Within PBE+U, EuAgCu5 (Pnma) is found to have a largest local magnetic moment (spin contribution) of 6.700 μ_B.

Within LDA (VWN)+U, VSnS4 (P3m1) (spins ferromagnetic) is found to have a largest local magnetic moment (spin contribution) of 1.385 μ_B.

Within MS2, Mn2Sb2O5 (P-3m1) is found to have a largest local magnetic moment (spin contribution) of 4.488 μ_B.

Mn₂SeTe (#10) ([001] axis strained uniaxially by +1.5%) was studied in r2SCAN, where its largest local magnetic moment (spin contribution) equals 4.389 μ_B, its energy relative to the unstrained structure equals 1.573 meV/atom and its σ_uniaxial (tensile > 0) equals 1.452 GPa.

Within r2SCAN, CoBi2O4 (P42/mbc) is found to have a largest local magnetic moment (spin contribution) of 2.670 μ_B.

Ce₂YScO₆ (#156) (at a pressure of 6 GPa) was studied in LAK, where its largest local magnetic moment (spin contribution) equals 0.984 μ_B.

Within r2SCAN, Sr₂FeNiO₅ (#42) is found to have a largest local magnetic moment (spin contribution) of 3.930 μ_B.

Cr₂OSI₂ (#25) (at a pressure of 3 GPa) was studied in LDA, where its largest local magnetic moment (spin contribution) equals 2.588 μ_B.

Li₂CdMnF₇ (#74) was studied in r2SCAN, where its largest local magnetic moment (spin contribution) equals 3.740 μ_B.

TiAlO₃ (#161) was studied in HSE06, where its largest local magnetic moment (spin contribution) equals 0.694 μ_B.

Li₂MnO₂F (#9) (under biaxial strain of +2% in the (001) plane) was studied in HSEsol, where its largest local magnetic moment (spin contribution) equals 3.766 μ_B.

Zr₉Co₂As₄ (#127) was studied in PBE, where its largest local magnetic moment (spin contribution) equals 0.000 μ_B.

BaCo₃Ru₄O₁₂ (#204) was studied in PBE+U, where its largest local magnetic moment (spin contribution) equals 2.460 μ_B.

Measurements on MnAl (τ, P4/mmm) find an ordered moment of 1.94 μB (for Mn). MnAl (#221) was studied in r2SCAN+rVV10, where its largest local magnetic moment (spin contribution) equals 3.254 μ_B.

Within r2SCAN, KCoVO4 (Pnma) is found to have a largest local magnetic moment (spin contribution) of 2.630 μ_B.

Within r2SCAN+rVV10, CuAgCr₂Ti₂S₈ (#44) ([100] axis strained uniaxially by +3%) is found to have a largest local magnetic moment (spin contribution) of 2.996 μ_B.